DFT-r2SCAN gives BeO (beryllium oxide) [Fdd2] a theoretical band gap of 6.12 eV. In the lab, BeO (P63mc) shows a band gap of 10.6 eV.
diffusion Monte Carlo on cohesion (with LDA's fixed nodes, against r2SCAN) gives Be19N12S [P63/mmc] a correction by diffusion Monte Carlo to the cohesive energy of -0.25 eV per atom.
r2SCAN+rVV10 predicts that YWSbO7 [P21/c] has a volume of 12.5 Å³/atom.
DFT-PBEsol predicts that a Li2GaGe(10-11) slab [P-3m1] has a surface energy of 0.55 J/m2.
DFT-HSE06 predicts that Ba2ThSnO6 [R-3] has a theoretical least direct gap of 6.04 eV.
DFT-HSE06 gives AgCuFe2Se4 [I-4] a theoretical least direct gap of 1.47 eV and a theoretical band gap with spin-orbit coupling of 1.38 eV.
DFT-r2SCAN gives TiW2Ni [P4/nmm] a formation energy of -0.18 eV/atom.
DFT-r2SCAN predicts that HgSc2S4 [Fd-3m] has a bulk modulus of 76 GPa.